Computed values

RPBE on r²SCAN geometries run on Li_W in a-Ni55W45, average over sites (remark: the same calculation in r2SCAN missed its lab check; a learned potential made the glass; only 1 site gave a value; sites were chosen for an easy hop of the host's atom) finished: excess activation energy of vacancy-mediated hopping over W's own (hop barrier difference less vacancy binding) = -0.82 eV
RPBE on r²SCAN geometries run on substitutional V on the W site in amorphous W36Si14N50, average over sites (remark: not checked against measurements; a learned potential made the glass; some hops don't start from their lowest state; some hops differ from the host atom's; sites were chosen for an easy hop of the host's atom) finished: excess activation energy of vacancy-mediated hopping over W's own (hop barrier difference less vacancy binding) = -0.29 eV